Fe2Zr2CSi2 (100) (#12), d_slab = 7.9 Å; DFT (PBEsol); density of states within about 0.2 eV of the Fermi energy: 0.649 states/eV per atom; spin polarization around the Fermi energy: -2.79 %; largest atomic spin magnetic moment: 1.615 μB
Hf3Zr2SSe9 (#156), neutral Zr vacancy (site 2 of 2), supercell size: 45 atoms; DFT-LDA (remark: doubtful); total spin magnetic moment of the cell: 0.022 μB; largest atomic spin magnetic moment: 0.002 μB
In5GaP5Sb (#25), neutral In vacancy (site 2 of 5), supercell size: 24 atoms; HSE06 hybrid DFT; calculated ε(lowest unoccupied) − ε(highest occupied): 0.000 eV
TiNi2Al5 (100) (#139), d_slab = 5.9 Å; HSE06 hybrid DFT; calculated Eg: 0.00 eV
TiTaW (#156), substitutional Hf on the Ta site, 1 in every 9 substituted; r2SCAN meta-GGA; a-axis length: 4.538 Å; c: 2.845 Å; ⟨d⟩ from the doped site to its 14 NNs: 3.009 Å; lattice volume change on a per-atom basis: 0.712 %
MgLa2SnO6 (#148), substitutional Zr on the La site, 1 in every 6 substituted; DFT (PBEsol); total spin magnetic moment of the cell: 1 μB; largest atomic spin magnetic moment: 0.306 μB
Y3ScIn4, (110) surface slab, around 10 Å in thickness; DFT (PBEsol); WF: 3.60 eV
Cs7Fe4F15 (#14); DFT (PBEsol); E_f: -2.39 eV atom⁻¹
Zn2GaPN4 (100) (#82), d_slab = 6.7 Å; r2SCAN meta-GGA (remark: doubtful: the cell's symmetry or starting geometry may have kept it from a lower structure); E_vac − E_CBM: 5.71 eV
Al4GaB7P12 (#156), large pair separation; r2SCAN meta-GGA (remark: doubtful: the reference from which the result counts may be unsound); pair interaction energy (negative = attractive): -0.609 eV
CrB-type scandium monosilicide (#63), substitutional Ca on the Sc site, 1 in every 14 substituted; HSE06 hybrid DFT; density of states within about 0.4 eV of the Fermi energy: 0.388 states/eV per atom
Ag7In3 (100) (#12), d_slab = 14.6 Å; DFT (PBEsol); specific surface energy: 0.91 J m-2
Ta4Ru3RhGa2Al2 (#44); HISS (remark: doubtful: the cell and its end members may not have kept one structure); energy of mixing ΔE_mix (reference states: Ta2Rh2GaAl and Ta2Ru2GaAl, both in space group P-6m2): -15.39 meV/atom
Al5BN3As3 (#156); vdW-DF3-opt1; density of states within about 0.4 eV of the Fermi energy: 0.106 states/eV per atom
BaGa2O4 (barium gallate) (#182); HSE06 hybrid DFT; average volume per atom: 16.0 Å^3/atom
GaAl5P3Sb3 (Pmm2); TM; E_f: -0.24 eV atom⁻¹
Zr5Rh4Cu (P4/mmm), (110) surface, 7.0 Å film; r2SCAN+SOC; density of states within about 0.2 eV of the Fermi energy: 0.661 states/eV per atom
Sn2S3Te (#26), two-dimensional structure, 1-layer slab; HSE06+D3(BJ); calculated Eg: 0.52 eV
BeTlCl3 (110) (#12), d_slab = 6.8 Å; HSE06 hybrid DFT; valence band maximum below the vacuum level: 7.75 eV
Sn2GeSi3N8 (#9); DFT (PBEsol); longitudinal sound speed in the polycrystalline material: 7.686 km s⁻¹; S-wave velocity of the polycrystalline material: 4.152 km s⁻¹; Debye temperature from elastic constants: 591.2 K
AuCu3Sn4 (#164); DFT (PBEsol); average volume per atom: 19.3 Å^3/atom
SnGe4SiN8 (#216); DFT (PBEsol); E_f: -0.16 eV atom⁻¹
Ba4GaGe7 (P-6m2); OFR2 (remark: doubtful: it includes the strain energy of another functional's geometry); energy of mixing ΔE_mix (reference states: BaGa2 and BaGe2, both in space group P6/mmm): -15.27 meV/atom
La2YO3 (P-3m1), (10-10) surface, 12.1 Å film; r2SCAN meta-GGA; specific surface energy: 1.13 J m-2